Calculated properties

| compound | symmetry | case | functional | remark | result |
|---|---|---|---|---|---|
| RaHfO3 | Pm-3m | neutral O interstitial, 35-atom cell | GGA-PBEsol | - | total magnetization of the cell 2 μ_B; max. atomic spin moment m$_s$ 0.980 μ_B |
| Be$_2$BO$_3$F | R$\bar{3}$c, rhombohedral | point defect Sn$_\text{B}$, 1 in every 6 substituted | GGA-PBEsol | - | total magnetization of the cell 1 μ_B |
| aluminum monoselenide | P6$_3$mc, hexagonal | point defect As$_\text{Se}$ (site 4 of 4), 1 in every 24 substituted | DFT-LDA | doubtful | total magnetization of the cell 0.000 μ_B; max. atomic spin moment m$_s$ 0.000 μ_B |
| RbMgBO$_3$ | P2$_1$3, cubic | point defect B$_\text{i}$ (q = 0), 24-atom simulation cell | GGA-PBEsol | - | total magnetization of the cell 1 μ_B; max. atomic spin moment m$_s$ 0.122 μ_B; median optical transition energy E$_{med}$ 10.43 eV |
| V$_2$Pt$_9$Ag | P4/mmm, tetragonal | point defect Ni$_\text{Pt}$ (site 1 of 4), 1 in every 18 substituted | r²SCAN+rVV10 | doubtful | total magnetization of the cell 5.419 μ_B |
| chalcopyrite GaAlAs$_2$ | - | point defect Ga$_\text{As}$ (q = 0), 40-atom simulation cell | DFT-LDA | - | total magnetization of the cell 0.000 μ_B; max. atomic spin moment m$_s$ 0.000 μ_B |
| BaHBr$_2$ | P2/m, monoclinic | point defect v$_\text{Ba}$ (q = 0) (16-fold site), 32-atom simulation cell | DFT-LDA | doubtful | total magnetization of the cell 0.001 μ_B |
| Rb2CaCdF6 | Fm-3m | In substituting for Cd, 1 in 4 | DFT-LDA | doubtful | total magnetization of the cell 0.000 μ_B; max. atomic spin moment m$_s$ 0.000 μ_B |